DFT results

transition-state theory on r2SCAN+rVV10 gives the reaction O-H* + MoCl5 → O-MoCl4* + HCl at a full inhibitor layer of HCOOH (bound by HCOOH + OH* → CHO2* + H2O; 4.5 per nm²), less one molecule per cell, on a-Al2O3 slab with 7.2 surface OH per nm² (1.11 nm² surface unit cell, gas-phase pressure of 10 Pa) (remark: not checked against measurements; one patch of a glass that a learned potential made; the slab has a lower form; with estimated vibrations) an activation energy of the reaction from the adsorbed state, from the local Arrhenius slope at 400 °C of 2.07 eV, a log10 of the pre-exponential factor for the reaction from the adsorbed state in s⁻¹ at 400 °C of 13.2, a log10 of the rate constant from the adsorbed state in s⁻¹ at 400 °C of -2.3, a base-10 logarithm of the reverse rate coefficient in s⁻¹ at 400 °C of 4.8 and a log10 of the reaction probability per surface collision at 400 °C of -8.5.
r2SCAN meta-GGA predicts that an In atom (bonded to 5 O; to 4 O without the defect; 2.65 Å from the defect) at interstitial H (charge -1; as a hydroxyl; nearest metals Zn at 2.4 Å, In at 2.7 Å, In at 2.8 Å, Zn at 2.9 Å and In at 2.9 Å) in amorphous InGaZnO4 of low density (4.75 g/cm³) (remark: such values missed their lab check, which had only other elements; a learned potential made the glass; metals trap two of the electrons, and in HSE06 such forms are almost never as stable as charge +1; includes a lasting rearrangement of the glass) has a C_Q(¹¹⁵In) of 73 MHz and an EFG asymmetry parameter η of 0.28.